According to r2SCAN+rVV10, monoclinic Pu₂AcRb₃Te₆ (#12) has a m*_DOS (electrons) of 9.3 m0, a N_c at 300 K of 7.1e+20 per cm³, a spacing of the two lowest conduction bands in the spin channel of the CBM of 0.00 eV, an energy separation to the opposite-spin conduction band minimum of 1.10 eV, a hole mass of 0.52 m0 and a hole density-of-states effective mass of 0.45 m0.

At the r²SCAN level, tetragonal Sn₂NiFeTa₂ (#122) shows a m*_DOS (electrons) of 1.3 m0, a N_c at 300 K of 3.8e+19 per cm³, a CB1–CB2 separation of 0.00 eV, a hole mass of 1.9 m0, a hole density-of-states effective mass of 7.2 m0 and an effective density of states at the valence band edge at 300 K of 4.8e+20 per cm³.

According to r²SCAN, monoclinic Li₂B₁₂H₁₂ (#14) has a m*_DOS (electrons) of 0.53 m0, a N_c at 300 K of 9.7e+18 per cm³, a CB1–CB2 separation of 0.71 eV, a hole mass of 8.2 m0, a hole density-of-states effective mass of 14 m0 and an effective density of states at the valence band edge at 300 K of 1.3e+21 per cm³.

At the r2SCAN+rVV10 level, C13H19NO2 (P-1) shows a m*_DOS (electrons) of 9.3 m0, a N_c at 300 K of 7.1e+20 per cm³, a CB1–CB2 separation of 0.01 eV, a hole mass of 20 m0, a hole density-of-states effective mass of 10 m0 and an effective density of states at the valence band edge at 300 K of 8.3e+20 per cm³.

At the r2SCAN+rVV10 level, monoclinic NpCsTe₂Cl (#11) shows a m*_DOS (electrons) of 8.7 m0, a N_c at 300 K of 6.4e+20 per cm³, a spacing of the two lowest conduction bands in the spin channel of the CBM of 0.05 eV, a hole mass of 3.1 m0, a hole density-of-states effective mass of 5.1 m0 and an effective density of states at the valence band edge at 300 K of 2.9e+20 per cm³.

At the r2SCAN+rVV10 level, monoclinic C₁₃H₉BrN₄ (#9) shows a m*_DOS (electrons) of 7.2 m0, a N_c at 300 K of 4.8e+20 per cm³, a CB1–CB2 separation of 0.00 eV, a hole mass of 2.5 m0, a hole density-of-states effective mass of 8.1 m0 and an effective density of states at the valence band edge at 300 K of 5.7e+20 per cm³.

At the r2SCAN+rVV10 level, orthorhombic MnCaSrTe₃ (#63) shows a m*_DOS (electrons) of 0.58 m0, a N_c at 300 K of 1.1e+19 per cm³, a spacing of the two lowest conduction bands in the spin channel of the CBM of 0.26 eV, a hole mass of 2.3 m0, a hole density-of-states effective mass of 3.3 m0 and an effective density of states at the valence band edge at 300 K of 1.5e+20 per cm³.

At the r²SCAN level, orthorhombic Ga₂Ca₅As₆ (#55) shows a m*_DOS (electrons) of 0.63 m0, a N_c at 300 K of 1.3e+19 per cm³, a CB1–CB2 separation of 0.00 eV, a hole mass of 0.50 m0, a hole density-of-states effective mass of 1.7 m0 and an effective density of states at the valence band edge at 300 K of 5.8e+19 per cm³.

According to r²SCAN, K3Cu2O4 (Cmcm) has a m*_DOS (electrons) of 5.2 m0, a N_c at 300 K of 3e+20 per cm³, a spacing of the two lowest conduction bands in the spin channel of the CBM of 0.06 eV, a hole mass of 14 m0, a hole density-of-states effective mass of 19 m0 and an effective density of states at the valence band edge at 300 K of 2.2e+21 per cm³.

At the r2SCAN+rVV10 level, trigonal MgLa₆Ge₂Se₁₄ (#143) shows a m*_DOS (electrons) of 1.5 m0, a N_c at 300 K of 4.6e+19 per cm³, a CB1–CB2 separation of 0.29 eV, a hole mass of 0.62 m0, a hole density-of-states effective mass of 0.72 m0 and an effective density of states at the valence band edge at 300 K of 1.5e+19 per cm³.

According to r2SCAN+rVV10, cubic Cs₂NaCmI₆ (#225) has a m*_DOS (electrons) of 17 m0, a N_c at 300 K of 1.7e+21 per cm³, a spacing of the two lowest conduction bands in the spin channel of the CBM of 0.09 eV, an energy separation to the opposite-spin conduction band minimum of 0.72 eV, a hole mass of 1.4 m0 and a hole density-of-states effective mass of 5.3 m0.

According to r²SCAN, monoclinic Ti₃Sr₂O₈ (#12) has a m*_DOS (electrons) of 4.8 m0, a N_c at 300 K of 2.7e+20 per cm³, a CB1–CB2 separation of 0.05 eV, a hole mass of 2.7 m0, a hole density-of-states effective mass of 5.9 m0 and an effective density of states at the valence band edge at 300 K of 3.6e+20 per cm³.